Simulation summary

Q: What does r2SCAN+rVV10 give for GeIn2N4Zn (102) (space group I-42m, tetragonal)?
A: The VBM depth below vacuum is 5.30 eV.